First-principles data

According to GGA-PBEsol, TiNi2 (Immm) has an electronic DOS in a window of about ±0.2 eV centered on the Fermi energy of 0.665 states/eV per atom and an average v_F of 3.120 10⁵ m/s. According to SevenNet-0 (machine-learned potential), CrCo3 (I4/mmm) has an E_f of -0.01 eV atom⁻¹.